Simulation summary

With HSE06, we obtain for a Si DB with three O nearest neighbours near the interface of SiO2/4H-SiC, polar faces (4.6 Å into the amorphous SiO2 from interface 1, the Si face, (0001), of 4H-SiC against SiO2, total charge 0, reaction: Si-Cl + H2O → Si-OH + HCl) (remark: one path at one site in one model; the bonds that change differ from those named; an end point may not be fully relaxed; not checked against measurements) an IS energy vs. isolated neutral passivated site + H2O(g) of -0.03 eV and a ΔE_TS relative to a lone neutral passivated DB and H2O gas of 1.29 eV.